Calculated properties

r2SCAN+SOC run on MoB in #15, Mg incorporated on the Mo sublattice, 1 of 14 replaced finished: DOS within ~0.4 eV of E_F = 0.394 states/eV per atom